Computed values

An O atom (bonded to 2 Ga and 1 Zn; 2.93 Å from the defect) at an O vacancy holding one H (charge +1; as H on metal; the missing O was bonded to 2 In and 1 Ga; nearest metals Ga at 1.8 Å, In at 2.3 Å, In at 2.7 Å, Zn at 3.2 Å and In at 3.5 Å) in InGaZnO$_4$ (amorphous, low density, 4.75 g/cm³) was studied in r²SCAN (remark: such values missed their lab check; a learned potential made the glass; the sign means little, as η is near 1), where its oxygen-17 quadrupolar coupling C_Q equals 5.49 MHz and its quadrupolar asymmetry parameter η$_Q$ equals 0.95.